Relaxed structures from a DFT study of these cases:
- an N dangling bond (backed by two Si) with added F near the interface of Si3N4 on the polar faces of GaN
- an N dangling bond (backed by two Si) near the interface of Si3N4 on the polar faces of GaN

They can include metastable forms and reference structures, such as a clean host or a free molecule. Learned potentials proposed many of the starting structures, and made any amorphous part.

A periodic cell (FGa75H20N146Si50, charge -1, net moment 1 μB), relaxed in r2SCAN:
292
Lattice="11.4786 0 0 -0.4415 11.4701 0 -0.2932 -0.2245 23.9293" pbc="T T T"
H 6.863 10.257 0.079
N 10.122 1.333 0.407
N 0.031 6.628 0.539
Ga 9.122 10.939 0.616
N 9.183 4.393 0.688
N 10.549 9.604 0.686
N 1.655 0.436 0.844
N 3.839 2.713 0.849
N 6.133 4.976 0.774
N 4.282 11.089 0.798
N 6.973 1.961 0.856
N 0.794 3.576 0.855
N 3.057 5.776 0.891
N 5.254 8.071 0.923
N 2.145 8.864 0.853
N 8.299 7.342 0.959
N 7.313 10.365 0.988
Ga 0.359 1.682 1.35
Ga 8.725 2.491 1.264
Ga 5.683 3.173 1.432
Ga 10.95 4.861 1.417
Ga 4.753 6.256 1.429
Ga 1.776 7.028 1.375
Ga 10.121 7.841 1.353
Ga 0.801 10.194 1.409
Ga 6.515 0.283 1.508
Ga 3.345 0.903 1.459
Ga 2.587 4.082 1.488
Ga 7.852 5.548 1.466
Ga 3.902 9.335 1.509
Ga 6.996 8.592 1.606
N 0.333 1.74 3.334
N 8.783 2.505 3.287
N 10.959 4.83 3.344
N 10.102 7.843 3.314
N 9.186 10.911 3.307
N 6.511 0.193 3.446
N 3.454 0.946 3.414
N 5.638 3.263 3.394
N 2.562 3.998 3.43
N 7.869 5.54 3.394
N 4.806 6.312 3.403
N 1.684 7.087 3.363
N 3.893 9.36 3.429
N 0.793 10.121 3.373
N 6.987 8.6 3.501
Ga 1.655 0.452 3.985
Ga 10.06 1.181 3.954
Ga 7.006 1.996 3.97
Ga 3.889 2.729 4.042
Ga 0.785 3.499 3.997
Ga 9.206 4.256 3.989
Ga 6.097 5.029 4.033
Ga 3.015 5.804 3.991
Ga -0.064 6.601 4.018
Ga 8.348 7.329 4.022
Ga 2.1 8.863 4.027
Ga 10.479 9.671 3.958
Ga 7.475 10.429 4.003
Ga 5.216 8.081 4.074
Ga 4.324 11.155 4.071
N 6.997 1.988 5.948
N 9.208 4.274 5.946
N 10.522 9.641 5.947
N 1.675 0.457 5.966
N 10.083 1.223 5.959
N 3.892 2.74 5.995
N 0.8 3.508 5.96
N 6.107 5.032 5.979
N 3.013 5.803 5.961
N -0.074 6.579 5.97
N 8.337 7.34 5.97
N 5.213 8.093 6.01
N 2.119 8.874 5.98
N 7.435 10.41 5.981
N 4.326 11.159 6.017
Ga 6.55 0.205 6.601
Ga 3.43 0.963 6.629
Ga 0.361 1.728 6.62
Ga 8.76 2.486 6.585
Ga 5.666 3.242 6.6
Ga 2.565 4.021 6.603
Ga 10.972 4.786 6.594
Ga 7.879 5.551 6.57
Ga 4.775 6.297 6.608
Ga 1.702 7.085 6.596
Ga 10.097 7.879 6.603
Ga 6.996 8.625 6.579
Ga 3.882 9.37 6.62
Ga 0.793 10.15 6.619
Ga 9.205 10.91 6.598
N 8.753 2.498 8.547
N 7.874 5.565 8.511
N 1.711 7.089 8.543
N 6.991 8.624 8.53
N 6.538 0.196 8.571
N 3.437 0.968 8.588
N 0.383 1.729 8.604
N 5.66 3.238 8.556
N 2.57 4.02 8.567
N 10.987 4.791 8.551
N 4.782 6.288 8.559
N 10.104 7.903 8.56
N 3.885 9.357 8.563
N 0.812 10.151 8.6
N 9.209 10.91 8.575
Ga 9.2 4.3 9.132
Ga -0.06 6.601 9.142
Ga 8.329 7.354 9.124
Ga 5.229 8.084 9.144
Ga 10.08 1.227 9.195
Ga 6.988 1.979 9.191
Ga 3.89 2.752 9.221
Ga 0.827 3.513 9.245
Ga 6.124 5.018 9.163
Ga 3.007 5.801 9.203
Ga 2.127 8.861 9.225
Ga 7.439 10.398 9.184
Ga 4.312 11.143 9.18
Ga 1.698 0.444 9.288
Ga 10.539 9.681 9.28
N 8.343 7.379 11.042
N 10.061 1.246 11.14
N 9.196 4.344 11.059
N 6.14 4.988 11.117
N -0.061 6.638 11.064
N 5.244 8.05 11.083
N 4.274 11.097 11.12
N 6.991 1.963 11.163
N 3.893 2.76 11.179
N 0.826 3.53 11.247
N 3.004 5.805 11.15
N 2.143 8.835 11.185
N 7.428 10.397 11.159
N 1.715 0.432 11.276
N 10.553 9.745 11.321
Ga 6.476 0.157 11.717
Ga 8.771 2.568 11.701
Ga 10.959 4.871 11.657
Ga 7.87 5.626 11.723
Ga 4.796 6.256 11.709
Ga 10.09 7.901 11.733
Ga 6.998 8.591 11.705
Ga 5.666 3.22 11.778
Ga 1.674 7.054 11.819
Ga 3.93 9.286 11.753
Ga 3.489 0.967 11.869
Ga 0.347 1.714 11.859
Ga 2.602 4.056 11.928
Ga 9.125 11.002 11.866
Ga 0.926 10.106 12.012
H 0.201 1.526 13.396
N 6.106 -0.008 13.55
H 3.778 1.125 13.451
N 8.944 2.956 13.554
N 10.795 5.206 13.59
N 8.084 5.782 13.642
N 5.017 6.108 13.605
N 9.999 7.825 13.632
N 6.988 8.289 13.597
N 1.406 7.127 13.742
N 4.062 8.684 13.747
N 2.957 4.281 13.802
N 9.028 -0.006 13.936
N 5.582 3.135 13.866
H -0.012 4.542 14.008
N 1.571 9.813 13.96
H 6.555 3.381 14.086
Si 9.153 4.576 14.086
H 4.265 9.622 14.128
Si 8.404 7.426 14.156
Si 5.501 7.616 14.199
Si -0.215 6.843 14.267
Si 4.563 4.652 14.356
H 0.458 2.663 14.451
Si 2.388 8.336 14.484
H 9.327 10.966 14.483
Si 5.594 1.324 14.574
Si 6.962 11.174 14.622
Si 8.838 1.715 14.712
N 0.56 3.404 15.151
N 7.257 1.374 15.277
Si 2.182 3.911 15.271
Si 0.897 10.592 15.254
N 1.525 0.8 15.5
N 10.673 10.637 15.678
N 3.37 2.736 15.845
N 9.213 4.329 15.754
N 4.657 0.45 15.903
N 10.107 1.837 15.9
N 5.701 7.656 15.909
N 8.474 7.868 15.863
N 6.595 10.179 15.935
N -0.377 6.803 16.015
N 4.718 4.829 16.085
Si 10.625 3.461 16.176
N 2.81 8.043 16.171
Si -0.098 0.799 16.277
Si 3.022 1.173 16.278
H 9.069 5.126 16.359
N 1.965 5.262 16.402
Si 7.044 8.596 16.454
Si 9.814 7.593 16.902
Si 4.38 7.93 16.904
N 1.29 10.02 16.893
Si 5.277 10.865 16.931
Si 4.546 3.335 16.974
H 6.425 2.04 17.052
Si 3.462 5.392 17.207
Si 0.51 5.764 17.157
Si -0.36 10.197 17.304
N 4.25 9.578 17.533
N 11.092 4.223 17.607
Si 2.515 9.17 17.608
N 5.696 2.343 17.702
H 6.851 5.987 17.735
N 2.597 1.35 17.925
N -0.127 0.317 17.994
N 10.299 8.922 17.956
N 9.415 6.435 18.084
N 4.081 6.699 18.1
N 6.85 0.112 18.197
N 3.512 3.996 18.195
N 7.084 8.776 18.166
H 2.052 0.611 18.343
N 0.606 6.771 18.587
H 8.736 2.163 18.661
Si 7.932 5.946 18.732
Si 2.687 2.728 18.938
Si 7.375 10.364 18.92
Si 10.085 3.89 19.047
N 9.67 2.215 19.055
Si 5.905 1.281 19.159
N 8.373 4.407 19.323
N 2.11 8.865 19.34
Si 10.382 0.705 19.403
Si 10.57 6.527 19.384
N 8.983 10.698 19.501
Si 6.516 8.106 19.721
Si 10.093 9.305 19.662
Si 4.285 6.28 19.83
Si 1.61 7.281 19.94
N 4.989 -0.081 19.973
N 1.323 3.048 19.96
N 3.829 2.283 20.116
N 10.953 4.987 20.069
N 5.42 4.912 20.169
N 7.484 6.792 20.175
N 6.381 2.506 20.328
N 2.575 5.878 20.257
N 9.855 7.777 20.34
N 4.904 7.926 20.275
Si 7.131 4.043 20.443
N 6.688 9.72 20.369
N 2.144 0.326 20.516
Si 1.15 4.668 20.618
N -0.041 9.899 20.61
Si 1.71 10.074 20.594
Si 3.782 0.73 20.812
Si 4.898 3.374 20.75
Si 4.78 9.723 20.817
N 10.993 0.986 21.084
Si 1.133 1.622 21.053
H -0.401 10.731 21.104
Si 8.661 7.202 21.45
N 0.698 7.379 21.544
H 0.148 8.236 21.504
N 3.132 9.874 21.686
F 8.315 1.686 21.857
Si 7.238 9.85 22.032
N 7.39 4.338 22.169
N 0.86 4.864 22.328
N 9.591 5.966 22.34
Si 9.764 1.315 22.446
N 4.535 3.63 22.415
N 7.965 8.38 22.407
N 5.515 10.097 22.434
N 4.088 0.929 22.485
N 1.706 2.314 22.534
N 10.257 3.095 22.544
H 5.489 6.113 22.579
Si -0.135 6.229 22.647
N 8.489 10.955 22.553
Si 9.022 4.354 22.839
Si 5.806 4.719 22.951
Si 4.04 10.818 22.982
Si 3.444 2.404 23.055
Si 0.434 3.388 23.057
H 10.413 9.241 23.614
H 5.015 7.896 23.833
H 1.91 8.644 23.761
H 7.93 7.324 23.873

A periodic cell (FGa75H20N146Si50), relaxed in r2SCAN:
292
Lattice="11.4786 0 0 -0.4415 11.4701 0 -0.2932 -0.2245 23.9293" pbc="T T T"
H 6.855 10.242 0.071
N 10.114 1.333 0.412
N 0.027 6.626 0.538
Ga 9.121 10.936 0.581
N 9.179 4.391 0.688
N 10.548 9.599 0.679
N 3.834 2.712 0.846
N 6.128 4.975 0.773
N 2.144 8.863 0.847
N 4.281 11.089 0.796
N 1.65 0.44 0.87
N 6.974 1.961 0.877
N 0.785 3.573 0.851
N 3.05 5.774 0.91
N 5.252 8.071 0.918
N 8.296 7.337 0.959
N 7.313 10.358 0.976
Ga 8.74 2.489 1.27
Ga 0.339 1.689 1.356
Ga 5.673 3.18 1.438
Ga 10.944 4.862 1.42
Ga 4.759 6.26 1.433
Ga 1.762 7.035 1.381
Ga 10.116 7.84 1.357
Ga 0.793 10.181 1.409
Ga 6.518 0.266 1.512
Ga 3.354 0.903 1.47
Ga 2.573 4.067 1.49
Ga 7.851 5.545 1.472
Ga 3.9 9.333 1.51
Ga 6.996 8.59 1.608
N 0.331 1.739 3.333
N 8.779 2.502 3.284
N 10.956 4.828 3.343
N 10.099 7.841 3.314
N 9.184 10.908 3.313
N 6.511 0.192 3.442
N 3.452 0.945 3.414
N 5.637 3.26 3.391
N 2.559 3.999 3.426
N 7.865 5.538 3.394
N 4.8 6.31 3.398
N 1.682 7.085 3.36
N 3.891 9.36 3.426
N 0.792 10.122 3.367
N 6.984 8.598 3.5
Ga 1.652 0.451 3.993
Ga 10.056 1.175 3.959
Ga 7.004 1.994 3.978
Ga 3.886 2.728 4.047
Ga 0.781 3.499 4.002
Ga 9.202 4.256 3.993
Ga 6.095 5.028 4.037
Ga 3.011 5.803 4
Ga -0.068 6.6 4.021
Ga 8.345 7.328 4.027
Ga 2.099 8.863 4.029
Ga 10.475 9.67 3.962
Ga 7.476 10.425 4.01
Ga 5.214 8.081 4.076
Ga 4.323 11.152 4.075
N 6.995 1.987 5.948
N 9.206 4.272 5.945
N 10.523 9.639 5.947
N 1.674 0.456 5.966
N 10.082 1.223 5.959
N 3.89 2.74 5.994
N 0.799 3.507 5.96
N 6.104 5.031 5.977
N 3.011 5.803 5.961
N -0.075 6.578 5.969
N 8.336 7.339 5.97
N 5.211 8.091 6.008
N 2.117 8.874 5.977
N 7.433 10.409 5.982
N 4.325 11.158 6.016
Ga 6.549 0.204 6.607
Ga 3.428 0.963 6.632
Ga 0.36 1.727 6.624
Ga 8.759 2.485 6.589
Ga 5.664 3.241 6.604
Ga 2.563 4.02 6.608
Ga 10.97 4.785 6.596
Ga 7.878 5.551 6.572
Ga 4.773 6.297 6.613
Ga 1.7 7.085 6.6
Ga 10.096 7.879 6.606
Ga 6.995 8.623 6.583
Ga 3.881 9.368 6.622
Ga 0.792 10.149 6.624
Ga 9.205 10.909 6.6
N 8.752 2.498 8.548
N 7.874 5.565 8.511
N 1.711 7.089 8.543
N 6.99 8.624 8.531
N 6.538 0.196 8.573
N 3.437 0.969 8.589
N 0.383 1.729 8.605
N 5.659 3.238 8.557
N 2.57 4.02 8.568
N 10.987 4.791 8.551
N 4.782 6.288 8.56
N 10.103 7.903 8.56
N 3.885 9.357 8.563
N 0.812 10.151 8.601
N 9.209 10.91 8.574
Ga 9.199 4.3 9.133
Ga -0.06 6.601 9.143
Ga 8.329 7.354 9.126
Ga 5.229 8.084 9.146
Ga 10.08 1.227 9.197
Ga 6.988 1.979 9.193
Ga 3.89 2.752 9.223
Ga 0.826 3.513 9.247
Ga 6.124 5.019 9.164
Ga 3.007 5.801 9.205
Ga 2.127 8.861 9.227
Ga 7.439 10.397 9.185
Ga 4.311 11.143 9.182
Ga 1.699 0.445 9.291
Ga 10.538 9.681 9.281
N 8.344 7.379 11.044
N 10.062 1.247 11.141
N 9.196 4.345 11.06
N 6.141 4.989 11.118
N -0.06 6.638 11.065
N 5.245 8.051 11.085
N 4.274 11.097 11.121
N 6.992 1.963 11.164
N 3.893 2.761 11.182
N 0.826 3.531 11.249
N 3.005 5.805 11.153
N 2.144 8.835 11.186
N 7.43 10.396 11.158
N 1.717 0.434 11.281
N 10.554 9.746 11.321
Ga 6.478 0.155 11.714
Ga 8.772 2.568 11.701
Ga 10.959 4.871 11.657
Ga 7.871 5.627 11.723
Ga 4.797 6.257 11.708
Ga 10.091 7.902 11.733
Ga 7 8.592 11.705
Ga 5.668 3.222 11.775
Ga 1.675 7.054 11.818
Ga 3.93 9.286 11.751
Ga 3.492 0.968 11.869
Ga 0.347 1.716 11.861
Ga 2.602 4.057 11.926
Ga 9.127 11.003 11.864
Ga 0.926 10.106 12.009
H 0.201 1.534 13.4
N 6.108 -0.014 13.548
H 3.803 1.134 13.455
N 8.943 2.957 13.555
N 10.795 5.206 13.592
N 8.084 5.783 13.644
N 5.018 6.109 13.607
N 10.001 7.826 13.634
N 6.99 8.291 13.599
N 1.409 7.123 13.745
N 4.064 8.683 13.749
N 2.96 4.282 13.806
N 9.029 -0.004 13.936
N 5.584 3.138 13.867
H -0.011 4.543 14.006
N 1.575 9.811 13.959
H 6.559 3.382 14.086
Si 9.153 4.577 14.087
H 4.267 9.623 14.125
Si 8.406 7.427 14.155
Si 5.503 7.618 14.198
Si -0.213 6.843 14.266
Si 4.57 4.653 14.355
H 0.459 2.67 14.452
Si 2.391 8.335 14.481
H 9.328 10.966 14.479
Si 5.595 1.323 14.56
Si 6.965 11.173 14.619
Si 8.838 1.715 14.71
N 0.562 3.406 15.158
Si 0.899 10.59 15.25
N 7.255 1.373 15.276
Si 2.181 3.915 15.274
N 1.527 0.799 15.497
N 10.675 10.635 15.675
N 3.366 2.739 15.849
N 9.212 4.331 15.757
N 4.659 0.456 15.903
N 10.107 1.838 15.9
N 5.703 7.654 15.911
N 8.477 7.867 15.866
N 6.597 10.179 15.934
N -0.374 6.804 16.018
N 4.724 4.83 16.088
Si 10.624 3.462 16.178
N 2.814 8.041 16.175
Si -0.098 0.8 16.269
Si 3.021 1.173 16.274
H 9.07 5.133 16.356
N 1.97 5.261 16.413
Si 7.046 8.595 16.45
Si 9.818 7.595 16.902
Si 4.385 7.931 16.903
N 1.292 10.021 16.892
Si 5.28 10.868 16.92
Si 4.546 3.336 16.969
H 6.432 2.044 17.052
Si 3.471 5.396 17.209
Si 0.51 5.767 17.158
Si -0.357 10.198 17.301
N 4.25 9.583 17.53
N -0.386 4.229 17.609
Si 2.515 9.17 17.606
N 5.691 2.333 17.7
H 6.849 5.992 17.74
N 2.602 1.349 17.925
N -0.12 0.319 17.988
N 10.305 8.922 17.958
N 9.417 6.443 18.093
N 4.086 6.703 18.104
N 6.852 0.113 18.191
N 3.522 3.998 18.201
N 7.085 8.778 18.165
H 2.043 0.615 18.334
H 8.741 2.167 18.641
N 0.608 6.773 18.592
Si 7.934 5.95 18.732
Si 2.685 2.727 18.935
Si 7.381 10.367 18.911
N 9.673 2.22 19.039
Si 10.087 3.894 19.044
Si 5.908 1.271 19.15
N 8.374 4.414 19.329
N 2.114 8.864 19.342
Si 10.384 0.711 19.39
Si 10.574 6.534 19.39
N 8.986 10.704 19.489
Si 6.521 8.12 19.72
Si 10.095 9.315 19.658
Si 4.285 6.292 19.829
Si 1.612 7.282 19.941
N 4.996 -0.077 19.976
N 1.324 3.047 19.962
N 3.821 2.288 20.121
N 10.957 4.991 20.071
N 5.423 4.922 20.174
N 7.485 6.801 20.182
N 6.368 2.521 20.305
N 2.579 5.88 20.263
N 9.85 7.787 20.347
N 4.911 7.934 20.277
Si 7.133 4.052 20.445
N 6.698 9.732 20.368
N 2.148 0.324 20.515
Si 1.153 4.668 20.619
N -0.039 9.897 20.613
Si 1.711 10.073 20.591
Si 4.886 3.386 20.749
Si 3.783 0.733 20.811
Si 4.787 9.724 20.817
Si 1.126 1.615 21.048
N 10.99 0.982 21.069
H -0.403 10.726 21.11
Si 8.66 7.2 21.45
N 0.692 7.374 21.544
H 0.15 8.236 21.51
N 3.139 9.876 21.686
F 8.318 1.7 21.753
Si 7.265 9.899 22.026
N 7.383 4.333 22.171
N 0.853 4.854 22.332
N 9.584 5.965 22.341
Si 9.723 1.272 22.42
N 4.529 3.633 22.415
N 7.945 8.388 22.403
N 5.524 10.106 22.428
N 4.096 0.933 22.485
N 1.696 2.3 22.537
N 10.24 3.081 22.54
N 8.511 10.973 22.544
H 5.487 6.116 22.577
Si -0.14 6.225 22.65
Si 9.018 4.344 22.84
Si 5.803 4.721 22.952
Si 4.041 10.819 22.981
Si 3.438 2.402 23.053
Si 0.413 3.374 23.053
H 10.417 9.237 23.608
H 5.013 7.893 23.828
H 1.909 8.64 23.754
H 7.925 7.307 23.875

A periodic cell (FGa75H20N146Si50, charge -2), relaxed in r2SCAN:
292
Lattice="11.4786 0 0 -0.4415 11.4701 0 -0.2932 -0.2245 23.9293" pbc="T T T"
H 6.857 10.239 0.076
N 10.118 1.336 0.43
N 0.026 6.624 0.54
Ga 9.123 10.939 0.456
N 9.177 4.391 0.694
N 10.55 9.598 0.676
N 3.833 2.714 0.847
N 6.125 4.976 0.779
N 4.29 11.094 0.802
N 1.654 0.436 0.864
N 6.974 1.966 0.866
N 0.789 3.571 0.854
N 3.054 5.778 0.902
N 5.258 8.075 0.929
N 2.145 8.866 0.858
N 8.296 7.343 0.959
N 7.331 10.362 0.976
Ga 0.337 1.673 1.344
Ga 8.738 2.474 1.261
Ga 10.113 7.844 1.346
Ga 5.679 3.172 1.429
Ga 10.944 4.855 1.411
Ga 4.753 6.261 1.427
Ga 1.769 7.029 1.37
Ga 0.788 10.192 1.409
Ga 6.537 0.276 1.499
Ga 3.348 0.902 1.456
Ga 2.576 4.079 1.479
Ga 7.851 5.551 1.46
Ga 3.905 9.34 1.505
Ga 7.008 8.601 1.606
N 0.331 1.738 3.344
N 8.781 2.502 3.299
N 10.957 4.827 3.345
N 10.1 7.84 3.318
N 6.513 0.189 3.447
N 3.454 0.945 3.418
N 5.635 3.261 3.397
N 2.558 3.997 3.43
N 7.866 5.539 3.396
N 4.804 6.312 3.407
N 1.681 7.086 3.365
N 3.892 9.36 3.431
N 0.79 10.117 3.38
N 9.185 10.904 3.388
N 6.984 8.6 3.508
Ga 1.652 0.451 3.979
Ga 10.059 1.179 3.963
Ga 7.006 1.993 3.964
Ga 3.886 2.728 4.038
Ga 0.782 3.495 3.994
Ga 9.202 4.253 3.986
Ga 6.096 5.027 4.03
Ga 3.013 5.802 3.984
Ga -0.067 6.598 4.014
Ga 8.347 7.329 4.019
Ga 2.099 8.862 4.024
Ga 10.479 9.665 3.971
Ga 7.472 10.426 4.017
Ga 5.215 8.081 4.071
Ga 4.326 11.155 4.066
N 1.674 0.454 5.97
N 10.084 1.227 5.978
N 6.995 1.986 5.952
N 3.89 2.739 5.997
N 0.799 3.507 5.964
N 9.206 4.274 5.95
N 6.106 5.031 5.98
N 3.011 5.801 5.96
N -0.075 6.575 5.973
N 8.336 7.339 5.973
N 5.212 8.09 6.013
N 2.12 8.872 5.982
N 10.527 9.633 5.966
N 7.427 10.406 6
N 4.324 11.157 6.019
Ga 6.546 0.205 6.605
Ga 3.428 0.961 6.626
Ga 0.362 1.727 6.622
Ga 8.758 2.486 6.586
Ga 5.664 3.24 6.597
Ga 2.563 4.02 6.601
Ga 10.971 4.783 6.592
Ga 7.878 5.55 6.568
Ga 4.773 6.295 6.605
Ga 1.701 7.082 6.594
Ga 10.097 7.874 6.607
Ga 6.994 8.621 6.582
Ga 3.882 9.368 6.618
Ga 0.794 10.147 6.622
Ga 9.205 10.907 6.592
N 7.873 5.563 8.513
N 1.711 7.087 8.544
N 6.989 8.62 8.536
N 6.536 0.195 8.578
N 3.436 0.966 8.59
N 0.384 1.727 8.609
N 8.75 2.498 8.552
N 5.658 3.237 8.557
N 2.569 4.018 8.568
N 10.987 4.788 8.554
N 4.781 6.286 8.559
N 10.103 7.898 8.566
N 3.885 9.356 8.564
N 0.813 10.148 8.605
N 9.208 10.907 8.578
Ga 9.199 4.299 9.132
Ga -0.059 6.598 9.143
Ga 8.329 7.351 9.127
Ga 5.228 8.081 9.145
Ga 10.079 1.224 9.193
Ga 6.986 1.979 9.192
Ga 3.889 2.75 9.221
Ga 0.827 3.511 9.246
Ga 6.123 5.016 9.163
Ga 3.007 5.799 9.203
Ga 2.127 8.858 9.226
Ga 7.438 10.396 9.184
Ga 4.31 11.142 9.182
Ga 1.698 0.442 9.289
Ga 10.538 9.679 9.28
N 8.343 7.376 11.045
N 10.06 1.244 11.14
N 9.196 4.345 11.06
N 6.14 4.986 11.119
N -0.059 6.635 11.066
N 5.244 8.048 11.084
N 4.273 11.095 11.122
N 6.989 1.963 11.164
N 3.892 2.758 11.18
N 0.826 3.529 11.25
N 3.005 5.803 11.151
N 2.145 8.832 11.186
N 7.427 10.395 11.16
N 1.713 0.428 11.276
N 10.553 9.743 11.323
Ga 6.475 0.156 11.718
Ga 8.771 2.567 11.699
Ga 10.959 4.869 11.66
Ga 7.87 5.625 11.727
Ga 4.796 6.255 11.711
Ga 10.091 7.899 11.735
Ga 6.998 8.589 11.706
Ga 5.665 3.218 11.781
Ga 1.675 7.051 11.822
Ga 3.93 9.284 11.756
Ga 3.485 0.964 11.873
Ga 0.346 1.712 11.859
Ga 2.603 4.054 11.932
Ga 9.125 11 11.869
Ga 0.927 10.103 12.015
H 3.755 1.117 13.449
H 0.2 1.526 13.395
N 8.941 2.956 13.55
N 6.109 -0.004 13.551
N 10.796 5.204 13.592
N 8.086 5.78 13.646
N 5.021 6.109 13.606
N 10.001 7.823 13.633
N 6.991 8.287 13.596
N 1.407 7.124 13.743
N 4.066 8.682 13.747
N 2.958 4.287 13.803
N 9.031 -0.011 13.932
N 5.584 3.135 13.869
H -0.011 4.54 14.013
N 1.577 9.807 13.956
H 6.557 3.382 14.085
Si 9.155 4.574 14.09
H 4.265 9.619 14.131
Si 8.406 7.427 14.161
Si 5.505 7.616 14.203
Si -0.214 6.842 14.271
Si 4.564 4.654 14.36
H 0.468 2.667 14.454
Si 2.392 8.331 14.488
H 9.333 10.964 14.481
Si 5.608 1.326 14.585
Si 6.967 11.171 14.622
Si 8.846 1.713 14.707
N 0.565 3.408 15.151
N 7.268 1.372 15.276
Si 2.185 3.918 15.276
Si 0.906 10.588 15.252
N 1.537 0.797 15.488
N 10.682 10.633 15.668
N 3.372 2.74 15.841
N 9.214 4.323 15.754
N 4.663 0.453 15.9
N 10.125 1.834 15.874
N 5.705 7.657 15.91
N 8.477 7.869 15.865
N 6.597 10.177 15.933
N -0.377 6.803 16.015
N 4.719 4.834 16.086
Si 10.627 3.456 16.18
N 2.815 8.04 16.17
Si -0.087 0.797 16.263
Si 3.028 1.177 16.274
H 9.066 5.116 16.364
N 1.968 5.268 16.406
Si 7.047 8.597 16.463
Si 9.817 7.595 16.909
Si 4.385 7.932 16.907
N 1.296 10.017 16.888
Si 5.283 10.868 16.936
Si 4.547 3.338 16.975
H 6.441 2.054 17.061
Si 3.464 5.397 17.215
Si 0.51 5.767 17.163
Si -0.355 10.199 17.303
N 4.25 9.581 17.526
N -0.378 4.227 17.602
Si 2.517 9.169 17.613
N 5.695 2.346 17.696
H 6.864 5.967 17.723
N 2.604 1.355 17.919
N -0.105 0.328 17.974
N 10.306 8.923 17.954
N 9.417 6.433 18.086
N 4.084 6.704 18.103
N 6.845 0.115 18.192
N 3.512 3.996 18.193
N 7.083 8.78 18.169
H 2.073 0.611 18.346
N 0.6 6.777 18.588
Si 7.933 5.941 18.735
Si 2.685 2.73 18.94
Si 7.38 10.372 18.919
N 9.684 2.223 18.977
Si 10.088 3.893 19.035
H 8.675 2.194 19.056
Si 5.899 1.285 19.159
N 8.375 4.406 19.34
N 2.113 8.862 19.339
Si 10.396 0.718 19.379
Si 10.562 6.538 19.397
N 8.994 10.713 19.459
Si 6.531 8.117 19.742
Si 10.09 9.313 19.668
Si 4.288 6.299 19.841
Si 1.606 7.282 19.943
N 4.997 -0.071 19.973
N 1.319 3.052 19.952
N 3.818 2.286 20.121
N 10.953 4.993 20.062
N 5.41 4.926 20.176
N 7.481 6.784 20.167
N 6.359 2.528 20.311
N 2.576 5.885 20.259
N 9.835 7.787 20.347
N 4.913 7.94 20.278
N 6.716 9.733 20.376
N 2.151 0.327 20.505
Si 7.122 4.056 20.455
Si 1.141 4.664 20.621
N -0.033 9.898 20.602
Si 1.717 10.077 20.593
Si 4.883 3.386 20.747
Si 3.784 0.729 20.816
Si 4.81 9.733 20.839
N 11.003 0.979 21.045
Si 1.124 1.615 21.043
H -0.4 10.733 21.093
F 8.414 1.764 21.519
Si 8.633 7.214 21.478
N 0.686 7.372 21.542
H 0.137 8.23 21.503
N 3.141 9.883 21.682
Si 7.324 9.894 22.04
N 7.375 4.332 22.181
N 0.843 4.849 22.329
N 9.58 5.959 22.34
Si 9.672 1.217 22.38
N 4.52 3.635 22.414
N 7.894 8.344 22.427
N 5.532 10.113 22.435
N 4.085 0.934 22.489
N 1.693 2.306 22.53
N 10.229 3.073 22.546
N 8.514 11.029 22.499
H 5.471 6.114 22.588
Si -0.152 6.217 22.644
Si 9.019 4.338 22.837
Si 5.795 4.721 22.954
Si 4.063 10.824 22.981
Si 3.43 2.404 23.05
Si 0.399 3.365 23.051
H 10.437 9.219 23.609
H 5.034 7.908 23.84
H 1.909 8.652 23.765
H 7.912 7.355 23.868
